Relaxed structures from a DFT study of Cu substituting for Al at the coincidence interface of RuAl(110) with Si-terminated 3C-SiC(111)

They can include metastable forms and reference structures, such as a clean host or a free molecule. Learned potentials proposed many of the starting structures, and made any amorphous part.

A periodic cell (Al77C80CuRu78Si80), relaxed in r2SCAN with the first 66 atoms held:
316
Lattice="-8.9482 8.4365 0 -5.9655 -12.6547 0 -0.5415 -0.1772 22.9711" pbc="T T T"
Si -8.289 -10.577 20.204
Si -5.266 -9.76 20.234
Si -10.53 -8.459 20.198
Si -4.512 -6.818 20.2
Si -12.781 -6.377 20.186
Si -9.772 -5.571 20.23
Si -6.78 -4.674 20.187
Si -14.988 -4.277 20.176
Si -3.815 -3.89 20.176
Si -11.979 -3.455 20.225
Si -9.026 -2.583 20.207
Si -6.049 -1.75 20.206
Si -3.044 -0.958 20.249
Si -11.249 -0.465 20.199
Si -8.294 0.38 20.213
Si -5.274 1.254 20.211
Si -10.504 2.497 20.154
Si -7.533 3.328 20.23
Si -9.776 5.386 20.202
Si -7.515 -7.658 20.253
C -7.003 -9.369 20.807
C -9.242 -7.257 20.842
C -3.278 -5.556 20.793
C -11.516 -5.171 20.834
C -8.513 -4.281 20.769
C -5.529 -3.414 20.829
C -2.553 -2.675 20.818
C -10.742 -2.168 20.755
C -12.961 -0.067 20.777
C -10.011 0.809 20.804
C -7.011 1.589 20.839
C -9.258 3.713 20.79
C -6.299 4.602 20.774
C -8.579 6.693 20.828
C -6.235 -6.356 20.936
C -13.73 -3.068 20.883
C -7.768 -1.312 20.882
C -4.812 -0.457 20.858
C -1.851 0.372 20.894
C -4.04 2.533 20.858
Ru -6.372 -0.106 22.499
Ru -6.388 -4.475 22.636
Ru -15.377 -4.432 22.608
Ru -3.488 -0.151 22.619
Ru -9.481 -8.559 22.699
Ru -6.478 -8.618 22.744
Ru -3.326 -4.41 22.695
Ru -9.369 -4.341 22.678
Ru -9.439 -0.077 22.74
Al -11.008 1.851 22.734
Al -10.937 -6.439 22.801
Ru -12.351 -4.352 22.76
Al -4.968 -2.362 22.795
Al -2.024 -2.256 22.817
Al -10.909 -2.214 22.808
Al -7.884 -2.237 22.832
Al -7.847 1.945 22.787
Ru -6.439 4.141 22.818
Al -7.944 6.161 22.79
Al -7.885 -10.7 22.891
Al -7.975 -6.51 22.857
Al -4.991 -6.472 22.894
Al -13.923 -2.303 22.874
Ru -12.575 -0.149 22.872
Al -4.851 2.02 22.853
Ru -9.382 3.953 22.886
Al -7.37 -4.184 1.833
Al -4.389 -4.203 1.838
Ru -5.879 -2.086 1.837
Ru -8.9 2.181 1.822
Ru -8.885 6.322 1.837
Ru -5.904 -10.546 1.911
Al -10.32 -8.411 1.909
Al -7.414 -8.409 1.866
Ru -11.859 -6.304 1.898
Ru -8.898 -6.27 1.891
Ru -5.917 -6.303 1.932
Al -13.359 -4.202 1.903
Al -10.404 -4.169 1.913
Ru -11.873 -2.057 1.891
Ru -8.869 -2.085 1.86
Ru -2.933 -2.064 1.865
Al -10.332 0.02 1.907
Al -7.375 0.028 1.862
Al -4.42 0.02 1.853
Al -1.398 0.001 1.891
Ru -11.867 2.105 1.906
Ru -5.878 2.128 1.855
Ru -2.894 2.098 1.905
Al -4.478 -8.42 1.99
Al -7.352 4.248 1.992
Al -10.451 4.255 1.957
Al -7.369 -10.542 4.033
Ru -8.863 -8.426 3.995
Ru -5.927 -8.423 4.032
Al -10.373 -6.306 4.013
Al -7.4 -6.3 4.016
Al -4.409 -6.313 4.042
Ru -14.845 -4.212 4.001
Ru -11.88 -4.201 4.005
Ru -8.877 -4.188 3.972
Ru -5.889 -4.19 3.963
Ru -2.944 -4.198 4.007
Al -13.361 -2.085 4.038
Al -10.382 -2.079 3.996
Al -7.385 -2.079 3.983
Al -4.397 -2.082 4.005
Al -1.425 -2.094 4.003
Ru -11.864 0.031 4.022
Ru -8.878 0.036 3.979
Ru -5.896 0.02 3.962
Ru -2.909 0.013 3.993
Al -10.37 2.136 4.015
Al -7.412 2.135 3.978
Al -4.405 2.124 4.002
Ru -8.898 4.238 4.01
Ru -5.881 4.235 4.003
Al -7.407 6.336 3.997
Al -10.369 -8.422 6.082
Al -7.394 -8.427 6.136
Al -4.418 -8.409 6.128
Ru -11.889 -6.303 6.108
Ru -8.869 -6.31 6.11
Al -13.377 -4.19 6.116
Al -10.372 -4.194 6.06
Al -7.394 -4.191 6.056
Al -4.406 -4.203 6.117
Ru -11.866 -2.072 6.149
Ru -8.9 -2.079 6.092
Ru -5.889 -2.101 6.098
Al -10.375 0.037 6.109
Al -7.392 0.019 6.077
Al -4.4 0.003 6.073
Al -1.415 0.007 6.121
Ru -8.889 2.146 6.144
Ru -5.92 2.123 6.082
Ru -2.903 2.107 6.108
Al -10.381 4.238 6.123
Al -7.388 4.235 6.09
Ru -8.885 6.335 6.149
Ru -5.896 -10.526 6.171
Ru -5.91 -6.313 6.151
Ru -2.896 -2.098 6.157
Ru -11.862 2.146 6.156
Al -10.359 -6.312 8.148
Ru -8.895 -4.198 8.143
Al -7.41 -2.089 8.125
Al -4.437 2.109 8.094
Al -7.411 -10.545 8.247
Ru -8.922 -8.439 8.203
Ru -11.845 -4.192 8.177
Ru -5.939 -4.249 8.193
Al -4.399 -2.141 8.236
Al -10.385 -2.042 8.241
Ru -5.87 -0.012 8.158
Ru -2.93 -0.035 8.245
Ru -8.878 0.054 8.2
Al -7.361 2.134 8.237
Ru -8.853 4.262 8.241
Ru -5.891 4.255 8.186
Ru -5.912 -8.385 8.271
Al -7.434 -6.338 8.281
Al -4.424 -6.298 8.297
Ru -14.855 -4.225 8.256
Ru -2.899 -4.193 8.28
Al -13.326 -2.068 8.284
Al -1.412 -2.096 8.346
Ru -11.88 0.093 8.253
Al -10.355 2.153 8.321
Al -7.395 6.372 8.286
Al -7.474 -8.51 10.21
Al -7.528 -4.222 10.189
Al -4.521 -4.212 10.16
Al -13.235 -4.122 10.199
Al -10.316 -4.069 10.202
Al -7.281 0.044 10.194
Al -10.387 0.083 10.237
Al -10.244 4.21 10.231
Al -7.321 4.258 10.215
Cu -10.405 -8.438 10.327
Al -4.433 -8.432 10.29
Ru -11.801 -6.306 10.322
Ru -5.995 -2.131 10.258
Ru -8.826 -2.045 10.297
Al -4.447 -0.165 10.278
Al -1.499 0.044 10.267
Ru -5.705 2.064 10.301
Ru -3.036 2.09 10.326
Ru -5.885 -10.546 10.365
Ru -9.087 -6.296 10.359
Ru -11.812 -2.042 10.457
Ru -8.765 2.083 10.531
Ru -11.966 2.22 10.649
Ru -6.095 -6.302 10.832
Ru -8.821 6.551 10.786
Ru -2.894 -2.313 10.858
Si -12.731 -6.375 12.54
Si -10.399 2.404 12.532
Si -8.298 -10.542 12.585
Si -5.362 -9.773 12.584
Si -10.553 -8.483 12.624
Si -4.506 -6.83 12.611
Si -9.75 -5.503 12.578
Si -15.008 -4.198 12.623
Si -11.998 -3.294 12.62
Si -9.041 -2.535 12.627
Si -6.073 -1.658 12.576
Si -11.318 -0.585 12.638
Si -5.352 1.327 12.612
Si -7.615 3.251 12.612
Si -7.585 -7.578 12.658
Si -6.785 -4.626 12.678
Si -3.853 -3.784 12.653
Si -3.122 -0.781 12.704
Si -8.335 0.481 12.653
Si -9.811 5.433 12.667
C -3.278 -5.51 13.133
C -6.279 -6.35 13.204
C -11.51 -5.059 13.196
C -2.587 -2.523 13.217
C -6.339 4.579 13.23
C -8.522 6.717 13.169
C -7.072 -9.28 13.279
C -9.312 -7.201 13.281
C -8.523 -4.237 13.284
C -5.554 -3.37 13.292
C -13.753 -2.99 13.307
C -7.794 -1.247 13.272
C -4.844 -0.388 13.285
C -13.041 -0.078 13.275
C -1.823 0.422 13.282
C -10.078 0.741 13.309
C -4.063 2.519 13.32
C -9.32 3.76 13.297
C -10.731 -2.17 13.408
C -7.059 1.653 13.376
Si -3.298 -5.54 15.105
Si -11.519 -5.09 15.121
Si -6.314 4.593 15.135
Si -8.538 6.704 15.129
Si -7.062 -9.299 15.167
Si -9.293 -7.206 15.173
Si -6.287 -6.37 15.154
Si -8.534 -4.246 15.168
Si -5.56 -3.392 15.169
Si -13.762 -2.988 15.176
Si -2.597 -2.55 15.162
Si -10.761 -2.156 15.232
Si -7.797 -1.276 15.168
Si -4.829 -0.417 15.172
Si -13.024 -0.059 15.161
Si -1.83 0.408 15.173
Si -10.044 0.777 15.178
Si -7.051 1.658 15.213
Si -4.062 2.512 15.191
Si -9.302 3.753 15.166
C -5.036 -5.107 15.736
C -11.042 4.184 15.749
C -6.549 -10.995 15.796
C -8.779 -8.885 15.823
C -5.8 -8.055 15.791
C -11.035 -6.785 15.764
C -8.022 -5.949 15.775
C -13.265 -4.694 15.761
C -10.267 -3.86 15.819
C -7.285 -2.982 15.794
C -4.313 -2.125 15.783
C -12.513 -1.738 15.814
C -1.328 -1.307 15.758
C -9.517 -0.889 15.832
C -6.546 -0.032 15.831
C -3.558 0.811 15.813
C -11.78 1.218 15.768
C -8.802 2.063 15.798
C -5.8 2.924 15.812
C -8.048 5.017 15.766
Si -6.546 -10.998 17.684
Si -8.778 -8.885 17.708
Si -5.792 -8.065 17.697
Si -11.029 -6.792 17.669
Si -8.024 -5.958 17.685
Si -5.042 -5.116 17.652
Si -13.259 -4.691 17.664
Si -10.269 -3.855 17.705
Si -7.286 -2.99 17.682
Si -4.31 -2.147 17.683
Si -12.504 -1.737 17.696
Si -1.329 -1.32 17.678
Si -9.519 -0.885 17.698
Si -6.543 -0.032 17.708
Si -3.559 0.807 17.701
Si -11.768 1.211 17.665
Si -8.783 2.058 17.681
Si -5.795 2.925 17.689
Si -11.033 4.17 17.658
Si -8.042 5.006 17.672
C -8.276 -10.592 18.322
C -5.286 -9.767 18.321
C -10.515 -8.47 18.3
C -7.51 -7.632 18.339
C -4.549 -6.797 18.3
C -12.774 -6.378 18.29
C -9.767 -5.551 18.318
C -6.77 -4.695 18.287
C -15.004 -4.264 18.29
C -3.814 -3.846 18.276
C -12.015 -3.442 18.313
C -9.007 -2.582 18.315
C -6.036 -1.729 18.32
C -3.062 -0.896 18.334
C -11.254 -0.471 18.292
C -8.275 0.372 18.324
C -5.285 1.234 18.325
C -10.523 2.476 18.271
C -7.531 3.312 18.31
C -9.778 5.423 18.287

A periodic cell (Al77C80CuRu78Si80), relaxed in r2SCAN with the first 66 atoms held:
316
Lattice="-8.9482 8.4365 0 -5.9655 -12.6547 0 -0.5415 -0.1772 22.9711" pbc="T T T"
Si -8.289 -10.577 20.204
Si -5.266 -9.76 20.234
Si -10.53 -8.459 20.198
Si -4.512 -6.818 20.2
Si -12.781 -6.377 20.186
Si -9.772 -5.571 20.23
Si -6.78 -4.674 20.187
Si -14.988 -4.277 20.176
Si -3.815 -3.89 20.176
Si -11.979 -3.455 20.225
Si -9.026 -2.583 20.207
Si -6.049 -1.75 20.206
Si -3.044 -0.958 20.249
Si -11.249 -0.465 20.199
Si -8.294 0.38 20.213
Si -5.274 1.254 20.211
Si -10.504 2.497 20.154
Si -7.533 3.328 20.23
Si -9.776 5.386 20.202
Si -7.515 -7.658 20.253
C -7.003 -9.369 20.807
C -9.242 -7.257 20.842
C -3.278 -5.556 20.793
C -11.516 -5.171 20.834
C -8.513 -4.281 20.769
C -5.529 -3.414 20.829
C -2.553 -2.675 20.818
C -10.742 -2.168 20.755
C -12.961 -0.067 20.777
C -10.011 0.809 20.804
C -7.011 1.589 20.839
C -9.258 3.713 20.79
C -6.299 4.602 20.774
C -8.579 6.693 20.828
C -6.235 -6.356 20.936
C -13.73 -3.068 20.883
C -7.768 -1.312 20.882
C -4.812 -0.457 20.858
C -1.851 0.372 20.894
C -4.04 2.533 20.858
Ru -6.372 -0.106 22.499
Ru -6.388 -4.475 22.636
Ru -15.377 -4.432 22.608
Ru -3.488 -0.151 22.619
Ru -9.481 -8.559 22.699
Ru -6.478 -8.618 22.744
Ru -3.326 -4.41 22.695
Ru -9.369 -4.341 22.678
Ru -9.439 -0.077 22.74
Al -11.008 1.851 22.734
Al -10.937 -6.439 22.801
Ru -12.351 -4.352 22.76
Al -4.968 -2.362 22.795
Al -2.024 -2.256 22.817
Al -10.909 -2.214 22.808
Al -7.884 -2.237 22.832
Al -7.847 1.945 22.787
Ru -6.439 4.141 22.818
Al -7.944 6.161 22.79
Al -7.885 -10.7 22.891
Al -7.975 -6.51 22.857
Al -4.991 -6.472 22.894
Al -13.923 -2.303 22.874
Ru -12.575 -0.149 22.872
Al -4.851 2.02 22.853
Ru -9.382 3.953 22.886
Al -7.365 -4.181 1.832
Al -4.383 -4.202 1.837
Ru -5.875 -2.083 1.835
Ru -8.896 2.184 1.824
Ru -8.879 6.324 1.837
Ru -5.899 -10.543 1.913
Al -10.315 -8.408 1.908
Al -7.409 -8.407 1.867
Ru -11.853 -6.301 1.901
Ru -8.892 -6.267 1.893
Ru -5.913 -6.301 1.934
Al -13.351 -4.2 1.906
Al -10.399 -4.168 1.912
Ru -11.868 -2.056 1.89
Ru -8.865 -2.083 1.858
Ru -2.928 -2.061 1.863
Al -10.327 0.023 1.909
Al -7.371 0.03 1.861
Al -4.416 0.023 1.852
Al -1.39 0.003 1.89
Ru -11.862 2.107 1.907
Ru -5.874 2.132 1.856
Ru -2.889 2.1 1.907
Al -4.47 -8.417 1.989
Al -10.448 4.257 1.956
Al -7.347 4.251 1.99
Al -7.358 -10.535 4.035
Ru -8.852 -8.416 3.995
Ru -5.911 -8.415 4.031
Al -10.358 -6.301 4.019
Al -7.388 -6.294 4.023
Al -4.397 -6.306 4.044
Ru -14.833 -4.207 4
Ru -11.863 -4.196 4.01
Ru -8.869 -4.182 3.971
Ru -5.877 -4.185 3.962
Ru -2.936 -4.193 4.01
Al -13.346 -2.082 4.04
Al -10.374 -2.073 3.991
Al -7.375 -2.074 3.976
Al -4.385 -2.075 3.998
Al -1.415 -2.09 4
Ru -11.854 0.035 4.024
Ru -8.868 0.041 3.981
Ru -5.888 0.027 3.961
Ru -2.897 0.018 3.989
Al -10.363 2.14 4.021
Al -7.405 2.14 3.982
Al -4.393 2.129 4.006
Ru -8.892 4.243 4.006
Ru -5.871 4.24 3.999
Al -7.394 6.342 4.003
Al -7.383 -4.178 6.043
Al -10.351 -8.412 6.079
Al -7.36 -8.422 6.12
Al -4.4 -8.406 6.127
Ru -11.863 -6.291 6.113
Ru -8.844 -6.297 6.124
Al -13.352 -4.189 6.119
Al -10.336 -4.191 6.081
Al -4.392 -4.189 6.123
Ru -8.889 -2.07 6.083
Ru -5.873 -2.088 6.085
Al -10.361 0.044 6.108
Al -7.381 0.035 6.077
Al -4.386 0.018 6.07
Al -1.401 0.016 6.118
Ru -5.909 2.135 6.084
Ru -2.888 2.112 6.11
Al -10.378 4.244 6.125
Al -7.388 4.248 6.073
Ru -8.875 6.343 6.149
Ru -5.872 -10.528 6.169
Ru -5.887 -6.292 6.16
Ru -11.84 -2.072 6.154
Ru -2.882 -2.089 6.15
Ru -11.855 2.151 6.167
Ru -8.882 2.154 6.152
Al -7.4 -2.061 8.086
Al -4.424 2.13 8.1
Al -7.376 -10.553 8.244
Ru -8.859 -8.437 8.169
Al -10.322 -6.304 8.169
Ru -11.801 -4.193 8.185
Ru -8.813 -4.199 8.187
Ru -5.949 -4.213 8.18
Al -4.38 -2.123 8.223
Ru -5.851 0.008 8.157
Ru -2.913 -0.025 8.241
Ru -8.866 0.061 8.209
Al -7.353 2.146 8.242
Ru -8.852 4.273 8.238
Ru -5.909 4.27 8.158
Ru -5.874 -8.399 8.258
Al -7.385 -6.338 8.316
Al -4.421 -6.294 8.321
Ru -14.831 -4.229 8.252
Ru -2.902 -4.186 8.286
Al -13.292 -2.076 8.285
Al -10.343 -2.052 8.251
Al -1.407 -2.092 8.344
Ru -11.849 0.088 8.253
Al -10.35 2.161 8.333
Al -7.374 6.381 8.29
Al -10.378 -8.407 10.107
Al -7.42 -8.544 10.201
Al -4.561 -4.213 10.164
Al -13.214 -4.126 10.19
Al -10.233 -4.081 10.213
Ru -6.018 -2.096 10.215
Al -10.36 0.076 10.249
Al -7.271 0.091 10.184
Al -10.244 4.217 10.23
Al -7.333 4.276 10.21
Al -4.393 -8.452 10.293
Ru -8.748 -2.053 10.306
Al -4.438 -0.14 10.279
Al -1.478 0.04 10.26
Ru -5.7 2.109 10.329
Ru -2.997 2.086 10.332
Ru -5.854 -10.561 10.366
Ru -11.783 -6.297 10.361
Ru -9.014 -6.312 10.395
Cu -7.397 -4.259 10.359
Ru -11.774 -2.063 10.46
Ru -8.751 2.098 10.534
Ru -11.939 2.235 10.64
Ru -6.02 -6.418 10.771
Ru -2.899 -2.307 10.848
Ru -8.807 6.545 10.787
Si -10.412 2.407 12.532
Si -8.311 -10.541 12.601
Si -5.376 -9.771 12.589
Si -7.593 -7.577 12.64
Si -4.533 -6.835 12.605
Si -12.749 -6.391 12.558
Si -9.771 -5.513 12.588
Si -6.842 -4.612 12.606
Si -15.018 -4.201 12.627
Si -3.872 -3.792 12.645
Si -12.012 -3.3 12.618
Si -9.075 -2.536 12.632
Si -6.085 -1.673 12.555
Si -11.334 -0.578 12.641
Si -5.364 1.322 12.623
Si -7.627 3.243 12.613
Si -10.583 -8.508 12.669
Si -3.132 -0.782 12.698
Si -8.343 0.483 12.651
Si -9.823 5.43 12.665
C -3.294 -5.519 13.128
C -6.309 -6.329 13.182
C -11.53 -5.067 13.197
C -2.604 -2.529 13.209
C -8.538 6.713 13.175
C -7.085 -9.278 13.283
C -9.329 -7.217 13.278
C -8.559 -4.235 13.29
C -5.581 -3.383 13.268
C -13.765 -2.992 13.307
C -7.807 -1.254 13.252
C -4.858 -0.397 13.276
C -13.055 -0.076 13.278
C -1.834 0.417 13.287
C -10.087 0.742 13.306
C -4.074 2.503 13.347
C -9.331 3.758 13.299
C -6.361 4.569 13.25
C -10.754 -2.167 13.41
C -7.07 1.648 13.385
Si -6.299 -6.364 15.135
Si -3.31 -5.544 15.101
Si -11.531 -5.095 15.125
Si -5.575 -3.401 15.15
Si -8.549 6.701 15.134
Si -7.07 -9.299 15.169
Si -9.301 -7.213 15.175
Si -8.551 -4.247 15.168
Si -13.772 -2.989 15.177
Si -2.608 -2.554 15.157
Si -10.775 -2.157 15.235
Si -7.806 -1.282 15.159
Si -4.839 -0.425 15.167
Si -13.034 -0.059 15.161
Si -1.839 0.404 15.176
Si -10.052 0.775 15.177
Si -7.061 1.654 15.218
Si -4.071 2.503 15.21
Si -9.311 3.75 15.168
Si -6.328 4.587 15.15
C -5.046 -5.109 15.73
C -11.052 4.181 15.747
C -6.558 -10.997 15.797
C -8.787 -8.889 15.829
C -5.81 -8.05 15.786
C -11.043 -6.789 15.767
C -8.033 -5.951 15.771
C -13.275 -4.697 15.762
C -10.282 -3.861 15.822
C -7.296 -2.986 15.788
C -4.326 -2.133 15.774
C -12.524 -1.739 15.816
C -1.339 -1.312 15.758
C -9.525 -0.892 15.828
C -6.556 -0.039 15.828
C -3.567 0.801 15.818
C -11.788 1.216 15.767
C -8.811 2.061 15.801
C -5.81 2.918 15.821
C -8.06 5.014 15.772
Si -5.048 -5.118 17.647
Si -6.551 -10.999 17.684
Si -8.782 -8.887 17.711
Si -5.797 -8.063 17.693
Si -11.034 -6.794 17.671
Si -8.03 -5.959 17.683
Si -13.265 -4.692 17.666
Si -10.276 -3.856 17.706
Si -7.291 -2.993 17.678
Si -4.317 -2.152 17.678
Si -12.511 -1.738 17.697
Si -1.335 -1.323 17.678
Si -9.524 -0.887 17.696
Si -6.549 -0.036 17.706
Si -3.565 0.802 17.704
Si -11.774 1.21 17.664
Si -8.789 2.056 17.683
Si -5.801 2.922 17.695
Si -11.039 4.168 17.657
Si -8.049 5.004 17.676
C -8.281 -10.595 18.322
C -5.292 -9.766 18.32
C -10.52 -8.472 18.302
C -7.515 -7.632 18.339
C -4.554 -6.797 18.299
C -12.779 -6.379 18.291
C -9.772 -5.552 18.319
C -6.774 -4.696 18.284
C -15.01 -4.266 18.29
C -3.819 -3.848 18.274
C -12.022 -3.443 18.314
C -9.012 -2.583 18.314
C -6.041 -1.732 18.319
C -3.068 -0.901 18.334
C -11.258 -0.472 18.291
C -8.28 0.37 18.323
C -5.29 1.23 18.326
C -10.528 2.475 18.271
C -7.537 3.31 18.312
C -9.783 5.421 18.288
